| compound | space group | system | theory | remark | result | expt. |
|---|---|---|---|---|---|---|
| Co4Ni3 | I4/mmm, tetragonal | - | DFT (PBEsol) | - | volume 10.4 Å³/atom | - |
| wurtzite gallium monoarsenide | - | - | DFT (PBEsol) | - | calculated smallest direct gap 0.436 eV | GaAs (F-43m): band gap 1.43 eV (bulk) |
| C12H6N2O2S | P2_1/c, monoclinic | - | HSE06+D3 | - | calculated band gap 3.15 eV | - |
| MnNiSn | P6_3/mmc, hexagonal | at the lattice parameters of MnNiGe | r2SCAN-L | - | density of states within about 0.2 eV of the Fermi level 0.522 states/eV per atom; spin polarisation near the Fermi level -9.30 %; largest spin moment on one atom 2.685 μB | - |
| CaAg2S2 | P-3m1 | at 10 GPa | PET-MAD-S 1.6 (machine-learned potential) | - | volume 18.4 Å³/atom | - |
| TaZn | P4/nmm, tetragonal | - | DFT (PBEsol) | - | bulk modulus 142 GPa | - |
| titanium(IV) selenide (TiSe2) | Pnma, orthorhombic | - | DFT-LDA | doubtful: it includes the strain energy of another functional's geometry | formation energy -1.06 eV/atom | - |
| strontium metatantalate (SrTa2O6) | P4/mmm, tetragonal | +1% (001) biaxial strain | DFT (PBEsol) | doubtful | electron effective mass 0.40 m_e | - |
| ordered Ge1.5Si1.5C | Pmm2, orthorhombic | uniaxial strain ε = -2.4% along [001] | CHGNet 0.3.0 (machine-learned potential) | doubtful: it relaxed to a cell whose proportions differ from the given one's by over 8% | energy relative to the unstrained cell 2.254 meV/atom; uniaxial stress, positive in tension -1.773 GPa | - |
| Ba2Cu2NiO2Se2 | I4/mmm, tetragonal | - | HSE06 hybrid DFT | doubtful: it includes the strain energy of another functional's geometry | formation energy -1.46 eV/atom | - |
| LaReIn5 | P4/mmm, tetragonal | - | r2SCAN meta-GGA | - | formation energy -0.20 eV/atom | - |
| CuNCO | P21/m | +0.75% biaxial strain in the (001) plane | GW (G0W0 from HSE06) | - | calculated band gap 5.22 eV | - |
| NiPtAgCuGa4 | Pmm2, orthorhombic | at the lattice parameters of NiPtAgCuAl4 | r2SCAN meta-GGA | - | mean distance to the nearest neighbour 2.537 Å; mean distance from the Ga site to its 12 nearest neighbours 2.744 Å | - |
| WReSe4 | - | atomically thin sheet | r2SCAN meta-GGA | - | density of states within about 0.2 eV of the Fermi level 0.440 states/eV per atom | - |
| SbAlPAs | Cm, monoclinic | - | DFT (PBEsol) | - | formation energy -0.06 eV/atom | - |
| phenanthrene (C14H10) | - | P = 1 GPa | r2SCANh | - | calculated band gap 3.43 eV | - |
| TaNbPd | P4/nmm, tetragonal | - | r2SCAN meta-GGA | - | density of states within about 0.2 eV of the Fermi level 0.735 states/eV per atom | - |
| Pd3Cu3Au2 | Cmmm | - | HSE06 hybrid DFT | - | density of states within about 0.2 eV of the Fermi level 0.248 states/eV per atom | - |
| Hf2GaN | R3m, rhombohedral | at the lattice parameters of Hf2AlN | r2SCAN meta-GGA | - | mean distance to the nearest neighbour 2.406 Å; mean distance from the Ga site to its 12 nearest neighbours 3.050 Å | - |
| Sr4MgTe5 | I4/mmm, tetragonal | - | OFR2 | - | electron effective mass 0.39 m_e | - |
| L12 TiPd3 | Pm-3m, cubic | -1.2% (111) biaxial strain | DFT (PBEsol) | - | lowest optical phonon at the zone centre (negative if imaginary) 143.3 cm⁻¹ | - |
| RbK4AgAs2 | R-3m | - | MACE-MPA-0 (machine-learned potential) | - | elastic constant C44 3.76 GPa; Poisson's ratio (Hill average) 0.313; longitudinal speed of sound in a polycrystal 2.851 km/s; transverse speed of sound in a polycrystal 1.489 km/s; elastic Debye temperature 153.6 K | - |
| ordered MgHfSb0.5As0.5 | Cmcm, orthorhombic | +1% (001) biaxial strain | r2SCAN meta-GGA | - | lattice constant a 6.051 Å; lattice constant b 14.57 Å; lattice constant c 5.964 Å; density 7.609 g/cm³; mean distance to the nearest neighbour 2.850 Å; shortest distance from Mg to its first shell of neighbours 2.825 Å | - |
| NaLiWO4 | I-4 | - | HSE06 hybrid DFT | - | volume 16.4 Å³/atom | - |